{"compound": "Ru2Rh", "space_group": "Cmcm", "method": "DFT-r2SCAN", "ρλ along the worst axis [×10⁻¹⁶ Ω m²]": 13.1}
{"compound": "PaRuGa2", "space_group": "P21/m, #11", "method": "DFT-r2SCAN", "ρλ along the worst axis [×10⁻¹⁶ Ω m²]": 31.1}
{"compound": "La6Cu2Au", "space_group": "Immm, #71", "method": "DFT-r2SCAN", "ρλ along the worst axis [×10⁻¹⁶ Ω m²]": 36.2}
{"compound": "YbCmO4", "space_group": "R-3m, #166", "method": "DFT-r2SCAN", "ρλ along the worst axis [×10⁻¹⁶ Ω m²]": 41.1, "spin polarization P of the electric current [%]": 100}
{"compound": "Sc2IrGa6", "space_group": "Cmmm, #65", "method": "DFT-r2SCAN", "ρλ along the worst axis [×10⁻¹⁶ Ω m²]": 26.7}
{"compound": "VMoC", "space_group": "P3m1", "method": "DFT-r2SCAN", "ρλ along the worst axis [×10⁻¹⁶ Ω m²]": 10.2}
{"compound": "Hf3ZrZn4", "space_group": "P4/mmm, #123", "method": "DFT-r2SCAN", "ρλ along the worst axis [×10⁻¹⁶ Ω m²]": 48.3}
{"compound": "TaMo2Te6", "space_group": "C2/m, #12", "method": "r2SCAN+rVV10", "ρλ along the worst axis [×10⁻¹⁶ Ω m²]": 265}
{"compound": "YbZn2", "space_group": "Imma, #74", "method": "DFT-r2SCAN", "ρλ along the worst axis [×10⁻¹⁶ Ω m²]": 16.3}
{"compound": "La3Mg2Au3In", "space_group": "Amm2, #38", "method": "DFT-r2SCAN", "ρλ along the worst axis [×10⁻¹⁶ Ω m²]": 37.9}
{"compound": "TiNbSn", "space_group": "P63/mmc, #194", "method": "DFT-r2SCAN", "ρλ along the worst axis [×10⁻¹⁶ Ω m²]": 16.5}
{"compound": "Ag6In2Sn", "space_group": "P-1, #2", "method": "DFT-r2SCAN", "ρλ along the worst axis [×10⁻¹⁶ Ω m²]": 16.9}